Computed values

Q: What does r2SCAN give for monoclinic Al$_{2}$O$_{3}$ (P2$_{1}$/c)?
A: The mean Bader basin volume (Al) is 3.4 Å³ and the mean Bader basin volume (O) is 13.6 Å³.

Q: What does r2SCAN give for tetragonal Pr$_{2}$Pd$_{2}$Cd (P4/mbm)?
A: The interband ε2 (3 eV) is 13 and the interband ε2 (5 eV) is 6.4.

Task: estimate the r2SCAN result for tetragonal Mg$_{2}$Ru$_{2}$Ga (P4/mbm).
Answer: width of hyperbolic range 0.00 eV and mean interband ε2 from 800 to 2500 nm 21

Q: What does r2SCAN give for tetragonal SrCu$_{2}$AlSe$_{4}$ (I-42m)?
A: The interband ε2 (3 eV) is 4.6 and the interband ε2 (5 eV) is 6.8.

Q: What does r2SCAN+U+rVV10 give for hexagonal Cu$_{3}$BrCl$_{3}$ (P6$_{3}$/m)?
A: The states at the Fermi level is 0.73 per eV per atom.

Task: estimate the r2SCAN result for La2PdAg (P21/m).
Answer: resistivity times mean free path along worst axis 18.1 ×10⁻¹⁶ Ω m²

Task: estimate the r2SCAN result for tetragonal LaRu$_{2}$Ge$_{2}$ (I4/mmm).
Answer: states at the Fermi level per eV per atom of its element (La 5d) 0.46, states at the Fermi level per eV per atom of its element (La 4f) 0.061, states at the Fermi level per eV per atom of its element (Ru 4d) 0.43, states at the Fermi level per eV per atom of its element (Ge 4s) 0.029 and states at the Fermi level per eV per atom of its element (Ge 4p) 0.16

Task: estimate the r2SCAN result for tetragonal LaCuZnGa$_{2}$ (I-4m2).
Answer: energy of formation -0.54 eV/atom